DFT results

Q: What does r2SCAN give for Ba$_3$SiO [P6$_3$/m]?
A: The bulk modulus K is 29 GPa.

Task: estimate the r²SCAN+rVV10 result for KAgTe [P6$_3$/mmc].
Answer: bulk modulus K 29 GPa

Q: What does r2SCAN give for Sr$_2$PtIn$_2$As$_3$ [P$\bar{6}$m2]?
A: The bulk modulus K is 61 GPa.

Task: estimate the r²SCAN+U result for KFePtO4 [P21/m].
Answer: bulk modulus K 77 GPa

Task: estimate the r2SCAN result for YNb3O6 [P6322].
Answer: bulk modulus K 169 GPa

Q: What does r²SCAN+U give for La$_2$FeInO$_6$ [C2/m]?
A: The bulk modulus K is 164 GPa.

Task: estimate the r²SCAN+rVV10 result for LuScTe$_2$ [P$\bar{3}$m1].
Answer: bulk modulus K 70 GPa

Task: estimate the r²SCAN+rVV10 result for Mg$_4$VS$_5$ [I4/m].
Answer: bulk modulus K 85 GPa

Task: estimate the PBEsol result for Mg$_2$Rh$_2$B [I4/mmm].
Answer: bulk modulus K 144 GPa

Task: estimate the r2SCAN result for Ta$_5$W$_4$B$_2$ [Cmmm].
Answer: bulk modulus K 275 GPa

Task: estimate the r²SCAN+rVV10 result for Sr$_5$Ta$_4$O$_{15}$ [P$\bar{3}$m1].
Answer: bulk modulus K 141 GPa

Q: What does r2SCAN give for TlAu3Ga2O6 [P63/mcm]?
A: The bulk modulus K is 150 GPa.

Q: What does r²SCAN+rVV10 give for KNaSb$_2$Se$_4$ [P2/c]?
A: The bulk modulus K is 22 GPa.

Task: estimate the r2SCAN result for HfTaCo$_2$SnBi [P$\bar{4}$m2].
Answer: bulk modulus K 156 GPa

Task: estimate the r2SCAN result for Pd2B [Pbcn].
Answer: bulk modulus K 189 GPa

Task: estimate the PBEsol result for Ti$_4$VB$_2$S$_2$ [Cmce].
Answer: bulk modulus K 181 GPa

Task: estimate the r2SCAN result for Tc$_2$IrN [P$\bar{6}$m2].
Answer: bulk modulus K 367 GPa

Task: estimate the r2SCAN result for YAg$_3$OBr$_4$ [P4/nmm].
Answer: bulk modulus K 41 GPa

Task: estimate the r2SCAN result for CsRbSnBrCl$_5$ [Imm2].
Answer: bulk modulus K 13 GPa

Task: estimate the r2SCAN result for BaNi$_2$Ge [P6$_3$/mmc].
Answer: bulk modulus K 75 GPa

Task: estimate the r2SCAN result for VO2F [Cc].
Answer: bulk modulus K 32 GPa

Q: What does r²SCAN+rVV10 give for ZnInNS [Pmn21]?
A: The bulk modulus K is 109 GPa.

Q: What does r2SCAN give for antiperovskite Co$_3$SnC?
A: The bulk modulus K is 220 GPa.

Task: estimate the r2SCAN result for KTaW$_2$Si$_6$N$_{12}$ [P$\bar{6}$2m].
Answer: bulk modulus K 115 GPa

Q: What does r²SCAN+U give for Bi$_2$FeTa$_3$O$_{12}$ [Pc]?
A: The bulk modulus K is 139 GPa.

Q: What does r2SCAN give for Pd$_4$Au$_5$ [C2/m]?
A: The bulk modulus K is 168 GPa.

Q: What does r2SCAN give for strontianite (SrCO$_3$)?
A: The bulk modulus K is 65 GPa.
Experiment gives it a bulk modulus of 58 GPa (strontianite, isothermal, pressure derivative assumed 4, DAC compression).

Q: What does r2SCAN give for Ca3Y2Te2SeS2 [R3m]?
A: The bulk modulus K is 60 GPa.

Q: What does r2SCAN give for Ni3Sn [P63/mmc]?
A: The bulk modulus K is 187 GPa.

Task: estimate the r²SCAN+U result for TiVO$_3$ [R32].
Answer: bulk modulus K 207 GPa

Q: What does r2SCAN give for Y$_3$AlPo$_6$ [Cmc2$_1$]?
A: The bulk modulus K is 38 GPa.

Task: estimate the r2SCAN result for BaZnF$_4$ [Cmc2$_1$].
Answer: bulk modulus K 62 GPa